Simulation summary

optB88-vdW run on La2BiTe (space group R-3m), (11-20) slab, film thickness 4.6 Å (remark: doubtful: it includes the strain energy of another functional's geometry) finished: surface energy σ = 0.84 J/m²
r2SCAN+rVV10 run on TiPtNiZn (space group I-4m2), (100) slab, film thickness 3.8 Å finished: surface energy σ = 2.33 J/m²